When Zn2Al3GaSe8 (space group R-3m) is calculated with r²SCAN, the formation energy is -0.87 eV/atom.

When PbCsI2Br (space group Cmc21) is calculated with r²SCAN, the formation energy is -1.42 eV/atom.

When ZnBeTeS (space group Cm) is calculated with r²SCAN, the formation energy is -0.72 eV/atom.

We ran r²SCAN on Cd2GaNO2 (space group Cmc21) and found that its formation energy is -1.03 eV/atom.